Computed values

r²SCAN+SOC gives the neutral C self-interstitial in monoclinic Nb2Ta2HfC5 in C2/m, monoclinic (supercell size: 30 atoms) a D(E) averaged from about 0.4 eV below to about 0.4 eV above EF of 0.286 states/eV per atom.

MS-B86bl gives orthorhombic SiSn in Pmna, orthorhombic a D(E) averaged from about 0.4 eV below to about 0.4 eV above EF of 0.114 states/eV per atom.

GAM predicts that trigonal Hf3S5Te in P3m1, trigonal (remark: doubtful) has a D(E) averaged from about 0.4 eV below to about 0.4 eV above EF of 0.204 states/eV per atom.

PBEsol+SOC gives Ga substituting for In in Np2Pd2In in P4/mbm (1 in 6) (remark: not the ground state) a D(E) averaged from about 0.4 eV below to about 0.4 eV above EF of 2.401 states/eV per atom, a total spin magnetic moment of the cell of 40.73 μB, a max. atomic spin moment ms of 3.245 μB and a largest single-atom μ_orb (magnitude) of 3.410 μB.

DFT (PBEsol) gives monoclinic Co5Mn2 in C2/m, monoclinic a D(E) averaged from about 0.4 eV below to about 0.4 eV above EF of 1.329 states/eV per atom, a spin polarization near the Fermi level of -29.65 % and a max. atomic spin moment ms of 1.643 μB.

vdW-DF-cx predicts that BaAg2IrF8 in P2/m has a D(E) averaged from about 0.4 eV below to about 0.4 eV above EF of 0.481 states/eV per atom, a spin polarization near the Fermi level of -35.66 % and a max. atomic spin moment ms of 0.589 μB.

optB88-vdW gives a Pt-on-Ir substitution in rhombohedral Ga4IrRu2Sr in R-3m, rhombohedral (1 out of 4) a D(E) averaged from about 0.4 eV below to about 0.4 eV above EF of 0.525 states/eV per atom.

r2SCAN meta-GGA gives Fe5B2Si in Fmmm a D(E) averaged from about 0.4 eV below to about 0.4 eV above EF of 0.558 states/eV per atom, a spin polarization near the Fermi level of -39.76 % and a max. atomic spin moment ms of 2.467 μB.